Simulation summary

ThRb2F6 (P-62m, No. 189), rubidium-site vacancy (VRb), growth conditions giving the lowest defect formation energy
functional: r2SCAN with HSE06 band edges
remark: further charges may be stable
formation energy with Fermi level in mid gap: -0.88 eV